First-principles data

Crystal  Space group  System  Method  Magnitude of the slip displacement vector [angstrom]
cubic Si (silicon)  Fd-3m  shear displacement of 1/2[1-10] across the (111) slip plane, shuffle set, free-electron concentration of 2×10²⁰ cm⁻³  r2SCAN meta-GGA  3.850
cubic Pd (palladium)  Fm-3m  shear displacement of 1/2[1-10] across the (110) slip plane  r2SCAN meta-GGA  2.765